[PBE+U] hübnerite (MnWO4), in the ferromagnetic phase: maximum local spin moment = 4.461 Bohr magnetons [experimental value: MnWO4 (P2/c): ordered moment 4.42 μB (for Mn)]
[PET-MAD-S 1.6 (machine-learned potential)] lithium silver chloride (LiAgCl2) [No. 166]: C44 = 14.92 GPa